Computed values

Crystal	Space group	Theory	Result
La6BiSb2As3	C2/m	r²SCAN+rVV10	C46 -9.7 GPa
C₇H₆Cl₄N₂O₂	Cc, #9	r²SCAN+rVV10	C46 -0.4 GPa
Sc₈SbAs₃Te₄	R3̄m, #166	r²SCAN	C11 137 GPa; C12 38.6 GPa; C13 49.4 GPa; C33 124 GPa; C44 58.4 GPa; C14 -15.9 GPa
Au₂Pt₃Ba₈	C2/m, #12	r²SCAN	C11 38.6 GPa; C12 13.8 GPa; C13 15.1 GPa; C22 32.4 GPa; C23 17.0 GPa; C33 35.1 GPa